Calculated properties

We ran DD-PBE0 on HSE06 geometries on Cr incorporated on the Si sublattice in β-trisilicon tetranitride (charge +1, spin 1/2, about Cs symmetry, nucleus: N with 2 Si at 1.76 Å and 1 Cr at 1.79 Å, 1.79 Å from the atom with the most spin) and found that its isotropic ¹⁴N hyperfine coupling a is -4.79 MHz, its axial ¹⁴N hyperfine coupling b (A∥ = a + 2b) is 3.33 MHz, its quadrupole coupling eQVzz/h of ¹⁴N is -1.75 MHz and its net spin on the atom (in its Voronoi cell) is 0.032 electrons.

When a vacancy of Ga in wurtzite GaN (P63mc) (charge -2, spin 1/2, about Cs symmetry, nucleus: N with 4 Ga at 1.94 to 1.96 Å, 2.97 Å from the atom with the most spin, mean of 2 alike) is calculated with PBEsol on HSE06 geometries, the isotropic ¹⁴N hyperfine coupling a is 3.42 MHz, the axial ¹⁴N hyperfine coupling b (A∥ = a + 2b) is 1.90 MHz, the quadrupole coupling eQVzz/h of ¹⁴N is -0.12 MHz and the net spin on the atom (in its Voronoi cell) is 0.035 electrons.